Formula, System, Functional, Remark, d_TS(Co–N) of the bond formed in the reaction [Å], d_TS(Co–C) of the bond cleaved in the reaction [Å], Lower limit on the imaginary-mode wavenumber at the TS [cm-1]
amorphous Si3N4 with 4.3 NH2 and 4.3 NH per nm², "reaction CoCp(CO)2 → Co(C5H5)(CO)* + CO (CoCp(CO)2 = dicarbonyl(cyclopentadienyl)cobalt), 1.16 nm² cell", r2SCAN+rVV10, its electronic state is in doubt; one patch of a glass that a learned potential made; the slab has a lower form, 2.11, 2.14, 172